Simulation summary

CdBeSe2 (Pna21, no. 33)
functional: DFT-HSE06
HSE06-calculated scattering efficiency S of the strongest Raman band above 50 cm⁻¹: 237.9 10⁻⁹ per cm and steradian
total Raman scattering efficiency above 50 cm⁻¹ (HSE06, LO modes excluded): 1020.1 10⁻⁹ per cm and steradian
area of the dominant Raman line normalised to that of the whole spectrum, from the HSE06 hybrid functional: 23 %
maximum phonon frequency ω_max at Γ (HSE06, no NAC): 509 1/cm